Computed values

We ran r2SCAN+rVV10 on the (10-10) surface of Fe3Al2Si (P63/mmc) (4.1 Å film) and found that its N(E) within ~0.2 eV of E<sub>F</sub> is 0.575 states/eV per atom, its spin polarisation of the electronic states near the Fermi level is -56.24 % and its highest spin magnetic moment among all atomic sites is 2.668 μB.
We ran DFT-PBEsol on a neutral tellurium vacancy defect (Vac<sub>Te</sub>) (next to 3 Be and 1 Hg) in trigonal Be<sub>3</sub>HgZn<sub>2</sub>Te<sub>6</sub> (P3m1, trigonal) (36-atom simulation cell, with respect to the elemental phases) (remark: doubtful: a label or description may not fit the structure that was computed) and found that its E<sub>form</sub> is 2.05 eV.